Calculated properties

Q: What does B3LYP-D4/C-PCM give for the first intermediate in the aqueous cleavage of the Si-O bond of Si(OH)F2-OSiH3 (a cluster model of SiO2) by NH2OH (by its O) (3 further explicit waters, etchant at 1 mol/L, associative path; at this point: adduct)?
A: The silicon–oxygen separation along the bond to the leaving group is 1.656 Å.